compound	symmetry	method	result
CaPd2Au10	Fmmm	r2SCAN meta-GGA	L* (CIELAB colour) 80; CIE 1976 a* coordinate 2; b* 6; CIELAB chroma C* 6
Ba2MnIrO6	Fm-3m	r2SCAN+U	calculated electronic band gap 0.14 eV
K2(HCO3)F·H2O	P2_1/m	r2SCAN meta-GGA	Pugh ratio (K/G) 3.64; longitudinal sound velocity 4.31 km s⁻¹; shear wave velocity 1.93 km s⁻¹; Debye-averaged speed of sound 2.18 km s⁻¹; Θ_D 278 K; minimum lattice thermal conductivity 0.84 W m⁻¹ K⁻¹
Ag4TeSe	Amm2	r2SCAN meta-GGA	4d orbital population per Ag atom (occupied states) 9.9; occupied Ag 4d band centre relative to E_F -4.33 eV; 5s orbital population per Te atom (occupied states) 1.8; occupied Te 5s band centre relative to E_F -11.81 eV; 5p orbital population per Te atom (occupied states) 4.8; occupied Te 5p band centre relative to E_F -3.24 eV